DFT results

Formula; Space group; Case; Method; Remark; Result
BaSrNb2O6; P4/mmm; -; DFT-PBE; doubtful: it includes the strain energy of another functional's geometry; enthalpy of formation -2.93 eV/atom
NbSSe; -; 2D form, -1.5% biaxial strain in its plane; DFT-PBEsol; -; "electronic density of states near the Fermi level (within about 0.2 eV) 0.871 states/eV per atom; E_strain 7.009 meV atom⁻¹; average in-plane stress (tensile positive) -2.203 N/m"
Ga7P4As3; Cm, monoclinic; -; revPBE; -; orientationally averaged effective hole mass (harmonic average) 0.173 m_e
ordered GeS0.5Se0.5; P4/mmm, tetragonal; -; DFT-PBE; -; lowest zone-centre optic mode frequency (negative when imaginary) -133.8 cm^-1